First-principles data

| Crystal | Space group | Theory | Density of states within about 0.4 eV of the Fermi level [states/eV per atom] |
|---|---|---|---|
| NbMoSe₄ | Pmmn | r2SCAN+D3(BJ) | 0.511 |
| Nb2Sn2S7Se | P3m1 | optB86b-vdW | 0.342 |